Simulation summary

r2SCAN meta-GGA gives Ho2Co12P7 (space group P-6) a formation energy of -0.7 eV/atom.
r2SCAN meta-GGA predicts that ZrTi2NiPd3As4 (space group Pm) has a field gradient Vzz (Zr) of 4.64 ×10²¹ V/m², a field gradient's asymmetry (Zr) of 0.99, a quadrupole coupling size (Zr) of 19.7 MHz, a highest NQR line (Zr) of 5.23 MHz, a field gradient Vzz (Ni) of 1.51 ×10²¹ V/m² and a field gradient's asymmetry (Ni) of 0.99.